First-principles data

Within r²SCAN, AgCu2Ga5 (Cm, #8) is found to have a formation energy of 0.05 eV per atom. Ag4Al (R-3m, #166) (using the Ag4Sn cell parameters) was studied in BEEF-vdW, where its density of states within about 0.2 eV of the Fermi level equals 0.318 states/eV per atom.